1. wurtzite MgTe (P6_3mc, hexagonal), (0001) biaxial strain, ε∥ = -4.5%, ε⊥ = 0: GGA-PBEsol static dielectric constant 7.5; vs experiment: unstrained MgTe (β, wurtzite, P63mc): static permittivity = 6.1